First-principles data

## tetragonal ordered Hg$_{0.75}$Zn$_{0.25}$Te [I$\bar{4}$2m], Cd on the Hg site (site 1 of 2), 1 in 12
DFT-PBEsol results
substitution energy E$_{sub}$: -0.46 eV

## hexagonal ZnHgSTe [P6$_3$mc], I on the Te site, 1 in 8
DFT-r2SCAN results
substitution energy E$_{sub}$: 0.28 eV